Computed values

[r2SCAN+rVV10] Ca2CuAl (R3m) (remark: metallic, and in good metals electrons carry most of the heat): ratio of bulk modulus to shear modulus = 2.33, speed of longitudinal sound waves = 4.11 km s⁻¹, transverse sound velocity = 2.15 km s⁻¹, mean sound speed = 2.40 km s⁻¹, Debye temperature = 234 K, lower limit of lattice thermal conductivity = 0.50 W/m·K